Simulation summary

crystal & symmetry & case & theory & remark & net magnetic moment μ [μB per atom] \\
\hline
Na$_{2}$VF$_{6}$ & #12 & - & r2SCAN & - & 0.11 \\
PbSrRu$_{2}$O$_{6}$ & #225 & on the lattice of BaSrRu2O6 & LAK & doubtful: the cells may be in different spin or electronic states, so their differences needn't come from the stated change & 0.49 \\
BiVSe$_{4}$ & #8 & at 1 GPa & LDA & - & 0.00 \\
ZrVS4 & P-6m2 & +1% biaxial strain in the (0001) plane & HSE03 & - & 0.18 \\